Computed values

Ca2InGa [No. 123] by DFT-r2SCAN → ρλ product along the least favorable axis 11.8 ×10⁻¹⁶ Ω m²
CaYCuSi3 [No. 69] by DFT-r2SCAN → ρλ product along the least favorable axis 34.1 ×10⁻¹⁶ Ω m²
V2S [No. 129] by r2SCAN+rVV10 → ρλ product along the least favorable axis 66.3 ×10⁻¹⁶ Ω m²
CoGaSn [No. 139] by DFT-r2SCAN → ρλ product along the least favorable axis 32.5 ×10⁻¹⁶ Ω m²
ζ-Fe2N-type tungsten semicarbide by DFT-r2SCAN → ρλ product along the least favorable axis 14.6 ×10⁻¹⁶ Ω m²
BaYCu10 [No. 47] by DFT-r2SCAN → ρλ product along the least favorable axis 18.7 ×10⁻¹⁶ Ω m²
MgTa2Ir2 [No. 127] by DFT-r2SCAN → ρλ product along the least favorable axis 20.4 ×10⁻¹⁶ Ω m²
BaLa(BO3)2 [No. 148] by DFT-r2SCAN → ρλ product along the least favorable axis 95.0 ×10⁻¹⁶ Ω m², transport spin polarisation -100 %
TiV4W3 [No. 123] by DFT-r2SCAN → ρλ product along the least favorable axis 6.64 ×10⁻¹⁶ Ω m², transport spin polarisation 5 %
AgIn17Ga11 [Cm] by DFT-r2SCAN → ρλ product along the least favorable axis 25.0 ×10⁻¹⁶ Ω m²
Mn2Au3Al3 [No. 193] by DFT-r2SCAN → ρλ product along the least favorable axis 27.4 ×10⁻¹⁶ Ω m², transport spin polarisation 24 %
La2Ni2Al [No. 71] by DFT-r2SCAN → ρλ product along the least favorable axis 16.9 ×10⁻¹⁶ Ω m²